Formula, Space group, Method, Remark, Mixing energy relative to ZnIn2S2Se2 and ZnIn2S2Te2 in the P1 structure [meV/atom]
triclinic ZnIn2S2TeSe, "P1, #1", optB86b-vdW, doubtful: it includes the strain energy of another functional's geometry, 3.120